Formula  Space group  Case  Theory  Remark  Calculated energy gap [eV]
W$_3$Se$_4$STe  Cm, #8  -  GFN1-xTB (tight binding)  doubtful: it relaxed to a cell whose proportions differ from the given one's by over 8%  1.05
IrCo  P-3m1, #164  (10-10) surface, 9.2-Å-thick slab  DFT-HSE06  -  0.00